crystal, symmetry, method, result
PtRuO4, Cmmm, r2SCAN, average Pt Bader charge 1.73 e; average Ru Bader charge 1.91 e; average O Bader charge -0.91 e
V2CSb, R-3m, r2SCAN, incompressibility 148 GPa